DFT results

DFT-r2SCAN run on P-segregated Mo(110)/Ru(0001) coincidence interface, ground-state site, 1 solute atom / 1.05 nm², 15:16 surface-cell match, in-plane rotation 24.7°, strain in Ru 3% and 0.9% (remark: an idealized interface, with no sites tried inside the Ru) finished: shortest P-Ru distance from the solute = 2.34 Å, shortest P-Mo distance from the solute = 2.48 Å, Bader charge of the P solute = -0.95 e, Voronoi volume of the P solute = 14.3 Å³